Simulation summary

| Compound | Symmetry | System | Method | Remark | Result |
|---|---|---|---|---|---|
| bare Cu(111) | - | reaction Hf(NMe2)4 → Hf(NMe2)3* + NMe2* (Hf(NMe2)4 = tetrakis(dimethylamido)hafnium) at a full inhibitor layer of CF3COOH (bound by CF3COOH → C2O2F3* + ½ H2; 6.1 per nm²), 1.48 nm² cell | optB88-vdW//r2SCAN+rVV10 | not checked against measurements; a lower path may exist; from a constrained structure, not a true saddle; the inhibitors move aside, over an unknown barrier | transition-state energy (relative to the separated reactants) 3.54 eV |
| Ir3MgSi7 | R-3c, No. 167 | DFT-r2SCAN optimised crystal structure | LAK + Boltzmann transport with a constant mean free path | the same calculation in r2SCAN missed its lab check | ordinary weak-field Hall coefficient at 295 K (negative if electron-like) (field along a) 6.76 ×10⁻¹⁰ m³/C; ordinary weak-field Hall coefficient at 295 K (negative if electron-like) (field along c) 9.13 ×10⁻¹⁰ m³/C; ordinary weak-field Hall coefficient at 295 K (negative if electron-like) (averaged over directions) 7.55 ×10⁻¹⁰ m³/C |